Computed values

Crystal & Symmetry & Case & Method & Ionization potential (IP) [eV] \\
\hline
Cu2GaBSe4 & I-4 & (101) surface, ending in Cu over Se, from the bulk band edges & r2SCAN & 5.00 \\
Be2Sn2AsP3 & C2 & (11-1)-oriented surface, outermost layer P, subsurface Be, from the bulk band edges & r2SCAN & 5.21 \\
MgTiN2 & R-3m & (10-110)-oriented surface, outermost layer N, subsurface MgTi, from the bulk band edges & r2SCAN & 4.34 \\
AlGeO3 & P-31m & (10-10)-oriented surface, outermost layer AlO2, subsurface Ge2O2, from the bulk band edges & HSE06 & 7.53 \\
Ba3As4 & Fdd2 & (100)-oriented surface, outermost layer As, subsurface As and 3 Ba, from the bulk band edges & r2SCAN+rVV10 & 3.19 \\
BiScO4 & P2/c & (001)-oriented surface, outermost layer a half-occupied layer of O, subsurface a half-occupied layer of O and BiSc, from the bulk band edges & r2SCAN & 7.50 \\
ZnBeSe2 & Pna21 & (010) surface, ending in Se over ZnBe, pattern: 1 of 2 that end so, from the bulk band edges & HSE06 & 6.30 \\
Na2Pd3O4 & Immm & (013)-oriented surface, outermost layer NaO, subsurface Pd, from the bulk band edges & HSE06 & 4.50 \\